DFT results

At the mBEEF level, a F substitutional on O (FO) (4-fold site) in Fe$_{2}$Ba$_{3}$O$_{5}$Br$_{2}$ [I2$_{1}$3] (1 out of 10) (remark: not the ground state) shows a net spin moment of the cell of 19 μB and a largest spin moment on one atom of 3.956 μB.